Simulation summary

Within r2SCAN on HSE06 geometries, Si on Ge's site next to a vacancy of Ge in rutile GeO2 (P42/mnm) (charge -3, spin 1/2, about C1 symmetry, nucleus: Ge with 6 O at 1.88 to 1.93 Å, 3.16 Å from the atom with the most spin) is found to have an e²qQ/h of ⁷³Ge of 16.0 MHz and a ∫(ρ↑ − ρ↓) dV over the atom's Voronoi cell of -0.001 electrons.